DFT results

According to DFT-r2SCAN, an O vacancy with added H near the interface of amorphous Al2O3 on bixbyite In2O3(001) (0.0 Å into the amorphous Al2O3 from interface 2) (remark: one site in one model; the passivant doesn't stay bonded at the defect; this method missed its lab check) has an oxygen-hydrogen bond length, charge state +3 of 0.987 Å, a harmonic ν(O-H) at charge state +3 of 3308 cm-1, an anharmonic O-H stretch LVM frequency, charge state +3 of 3016 cm-1, a harmonic O-D stretch wavenumber at charge state +3 of 2408 cm-1 and an O-D local vibrational mode (LVM) frequency with anharmonic correction, charge state +3 of 2254 cm-1. According to DFT-r2SCAN, an O vacancy with added NH near the HfO2/Si(001) interface (d = 0.3 Å from interface 1 (upper Si(001)/a-HfO2 interface) into amorphous HfO2) (remark: one site in one model; the passivant doesn't stay bonded at the defect; its depth differs with its charge; this method missed its lab check) has an oxygen-hydrogen bond length, charge state +2 of 0.967 Å, a harmonic ν(O-H) at charge state +2 of 3678 cm-1, an anharmonic O-H stretch LVM frequency, charge state +2 of 3470 cm-1, a harmonic O-D stretch wavenumber at charge state +2 of 2678 cm-1 and an O-D local vibrational mode (LVM) frequency with anharmonic correction, charge state +2 of 2568 cm-1. According to DFT-r2SCAN, a regular Si-Si bond with added H and OH near the interface of Si4O5N2 on Si(001) (0.1 Å into the amorphous Si4O5N2 from interface 2) (remark: one site in one model; its depth differs with its charge; this method missed its lab check) has an oxygen-hydrogen bond length, charge state 0 of 0.970 Å, a harmonic ν(O-H) at charge state 0 of 3560 cm-1, an anharmonic O-H stretch LVM frequency, charge state 0 of 3303 cm-1, a harmonic O-D stretch wavenumber at charge state 0 of 2592 cm-1 and an O-D local vibrational mode (LVM) frequency with anharmonic correction, charge state 0 of 2456 cm-1.